PBEsol on HSE06 geometries predicts that a Zn_Si center in diamond cubic Si (charge -1, spin 1/2, about Cs symmetry, nucleus: Si with 4 Si at 2.36 to 2.37 Å, 3.81 Å from the atom with the most spin, mean of 2 alike) (remark: the isotropic part lacks core polarization) has an isotropic ²⁹Si hyperfine parameter A_iso of -13.2 MHz and an anisotropic ²⁹Si hyperfine constant b (A∥ = a + 2b) of -4.13 MHz.